Computed values

reaction in water in which HO2⁻ retains its O–O bond while cleaving the Sn–O bond of a Sn(OH)3-OSn(OH)3 cluster used to model SnO2, with 3 extra explicit water molecules and 1 M etchant, route where the new group first attaches to the metal / ωB97M-V/C-PCM//B3LYP-D4 (remark: this method missed its lab check; in ωB97M-V/SMD it lies below a neighboring minimum, so is no barrier from that side; includes the metal's uptake of water; the metal may hold too few waters; forms with a further bridge, which can be much lower, were left out) / TS2 free energy referenced to the free reactants (H-transfer step, T = 25 °C) -170.6 kJ mol⁻¹
hydroxylated rutile SnO2(110) (4.7 terminal OH nm⁻², 4.7 bridging OH nm⁻²), reaction O-H* + SnMe4 → O-SnMe3* + CH4 (first ligand exchange), 1.29 nm² supercell / transition-state theory on ωB97M-V//r2SCAN+rVV10 (remark: r2SCAN+rVV10 missed its lab check on barriers; sensitive to the slab's thickness) / log10 of the surface reaction rate constant in s⁻¹, starting from the adsorbed state, at 100 °C -4.4 / log10 of the surface reaction rate constant in s⁻¹, starting from the adsorbed state, at 200 °C -0.9 / log10 of the surface reaction rate constant in s⁻¹, starting from the adsorbed state, at 300 °C 1.4 / log10 of the surface reaction rate constant in s⁻¹, starting from the adsorbed state, at 400 °C 3.1
hydroxylated m-HfO2(-111) surface (OH coverage: 2.3 nm⁻² terminal, 2.3 nm⁻² bridging), band of the torsion of OH bonded to Hf (mixed with the motion of the slab's own bonds; one mode per cell) at the reacting site before the step O-H* + TaCl5 → O-TaCl4* + HCl, 1.3 nm² surface cell / rev-vdW-DF2 (remark: not checked against measurements; less sure, as it couples to atoms that were held) / IIR per cell (E ⊥ surface) 17 km/mol
bare Mo(110), one impact of a neutral 50 eV Ar atom, incident at 75° from the normal, on a line that passes 1.83 Å from Mo at the top and 1.43 Å from Mo at the top, slab at 0 K / r2SCAN molecular dynamics (remark: one trajectory, not a mean) / exit angle of the scattered Ar from the surface normal 74 deg / angle between the incoming and outgoing velocity vectors of the reflected argon 31 deg